[r2SCAN meta-GGA] La2NbIr4Si3 (space group P-4m2): resistivity–mean free path product along the worst axis = 54.1 ×10⁻¹⁶ Ω m², transport spin polarization = -7 %